{"formula": "gas-phase ligand-exchange reaction Sn(CH₃)₄ + SiH₂Cl₂ → Sn(CH₃)₃Cl + SiH₂ClCH₃", "xc": "ωB97X-D3(BJ)", "length of the first reactant's tin–carbon bond undergoing reaction [Å]": 2.14, "Mayer bond order of the first reactant's reacting tin–carbon bond": 1.02, "Hirshfeld stockholder charge of the first reactant's tin atom [e]": 0.52, "R_Si–Cl (reacting bond in reactant 2) [Å]": 2.04, "Mayer bond index for the Si-Cl bond that reacts in the second reactant": 1.18, "Hirshfeld charge of the silicon atom in the second reactant [e]": 0.35}
{"formula": "amorphous Si₃N₄ surface carrying 4.3 × 10¹⁴ NH₂/cm² and 4.3 × 10¹⁴ NH/cm²", "case": "band of the scissor of NH2 bonded to Si (4 modes per cell) at the reacting site before the step N-H* + SiMe3(NMe2) → N-SiMe3* + HNMe2, lateral cell size 1.2 nm²", "xc": "r²SCAN+rVV10", "remark": "such values missed their lab check in r2SCAN+rVV10; one small patch, and a learned potential made the glass", "intensity-weighted mean harmonic frequency [1/cm]": 1551, "harmonic frequency ω of the deuterated analog (D for H) [1/cm]": 1162}
{"formula": "In diffusion along the coincidence interface of Rh(111) with Ti-terminated TiN(111)", "case": "matched at 16:13 surface cells, rotated by 13.9°, TiN strained by -0.4% and -0.4%", "xc": "RPBE", "remark": "the same calculation in r2SCAN missed its lab check; an idealized interface; metastable, as the host can rebuild around the defect", "activation energy Q for diffusion parallel to [-101], incl. any defect formation [eV]": 2.92, "activation energy Q for diffusion parallel to [1-21], incl. any defect formation [eV]": 2.92, "activation energy in the easiest direction minus the bulk value [eV]": -0.25, "activation energy in the easiest direction minus the bulk value, plus the segregation energy [eV]": -0.52}
{"formula": "fluorinated monoclinic HfO2(001), with 7.6 bridging F per nm²", "case": "N atom (bonded to 2 C and Si) of intact adsorbed SiMe2(NMe2)2, coverage 0.95 per nm²", "xc": "HSE06 ΔSCF on r²SCAN+rVV10 geometries", "remark": "not checked against measurements; one of several forms of this termination; the surface is metastable, as it has a lower form", "ΔEb(N 1s) vs. N bound to 2 C and one Si in gaseous (CH3)2Si[N(CH3)2]2 [eV]": 0.48}